Simulation summary

Q: What does optB88-vdW give for IrSn2 [Fm-3m] (at 4 GPa)?
A: The N(E) within ~0.2 eV of E_F is 0.453 states/eV per atom and the mean carrier speed at the Fermi energy is 7.359 10⁵ m/s.

Q: What does PBEsol give for BN [P-6m2]?
A: The N(E) within ~0.2 eV of E_F is 0.211 states/eV per atom, the mean carrier speed at the Fermi energy is 8.862 10⁵ m/s and the energy relative to wurtzite is 2461 meV per atom.

Q: What does PBEsol give for Sn2GeSi [No. 160]?
A: The N(E) within ~0.2 eV of E_F is 0.194 states/eV per atom.

Task: estimate the SCAN result for Ti5CN4 [No. 87].
Answer: N(E) within ~0.2 eV of E_F 0.385 states/eV per atom

Q: What does PBE give for In4Sb3As [No. 156]?
A: The N(E) within ~0.2 eV of E_F is 0.045 states/eV per atom.

Q: What does PBE give for InCu2Ag3 [No. 187] (-1.5% (0001) biaxial strain) (remark: doubtful)?
A: The N(E) within ~0.2 eV of E_F is 0.244 states/eV per atom and the E_strained − E_unstrained is 4.362 meV per atom.

Task: estimate the PBEsol result for NbWMo5 [Fmm2] (+1.6% uniaxial strain along [001], other dimensions held).
Answer: N(E) within ~0.2 eV of E_F 0.525 states/eV per atom, E_strained − E_unstrained 4.646 meV per atom and axial stress under uniaxial loading (tensile positive) 6.597 GPa

Task: estimate the AM05 result for GaAlSr [No. 187].
Answer: N(E) within ~0.2 eV of E_F 0.532 states/eV per atom and mean carrier speed at the Fermi energy 4.779 10⁵ m/s